Simulation summary

Compound  Symmetry  Case  Method  Cu vacancy migration barrier from a machine-learned potential [eV]
tetragonal Cu4RbS3  P4/mmm  ion: Cu, by: vacancy, directions: 1  a learned potential (on structures that it relaxed and DFT didn't)  0.28
rhombohedral Sc2CuTlSe4  R3m  ion: Cu, by: vacancy  the learned potential PET-MAD (on structures that it relaxed and DFT didn't)  0.30